Ruddlesden-Popper Ba2ZrO4 (space group I4/mmm)
functional: HSE06+BSE
n at 589 nm including e–h interaction: 2.171